Computed values

Formula  Space group  Functional  Remark  net magnetization [μB per atom]
KRhTe₂  R3̄m  r2SCAN+rVV10  -  0.00
CsNaCd₃O₄  Cm  HSE06  -  0.00
Au2Ga2Sb  I4/mmm  PBEsol  -  0.00
Na2HfCl6  P-31m  r2SCAN+rVV10  -  0.00
Sb(OH)₂Br  Fmm2  optB86b-vdW  -  0.00
La₂RuN₃  Immm  PBEsol  the magnetic order is undecided  0.00
Li₂LuNi  Cmcm  PBEsol  -  0.00
Li₃RhAl₂  P3m1  r2SCAN  -  0.00
CdGeS₃  I4̄2d  r2SCAN  -  0.00
La₃Mg₂Be₂Si₄  Pmmm  r2SCAN  -  0.00
LiSb₃O₄Cl₂  Amm2  r2SCAN+rVV10  -  0.00
YTe₇  Pm3̄m  r2SCAN  -  0.00
CaGeSb2  P4/mmm  r2SCAN  -  0.00
BaPb₂P₂  P6₃/mmc  r2SCAN+rVV10  -  0.00
ZrBrCl2  Amm2  rev-vdW-DF2  -  0.00
alpha-zirconium(II) iodide  -  vdW-DF3-opt2  -  0.00
Al(SCN)Cl₂  Pmc2₁  r2SCAN+rVV10  -  0.00
Li₂PbSiO₄  I4̄2m  r2SCAN  -  0.00
BaHoCo₂O₆  R3  PBEsol  4f moments left out  0.38
Sc₃AlCl₃  Pm3̄m  r2SCAN+rVV10  -  0.00
KNb(BO₃)₂  R3̄c  r2SCAN+rVV10  -  0.00
Li2SrGeO4  I-42m  r2SCAN  -  0.00
Ge₂As₂Te₅  P3̄m1  r2SCAN+D4  -  0.00
mercury(II) metavanadate (HgV₂O₆)  C2/m  r2SCAN+rVV10  -  0.00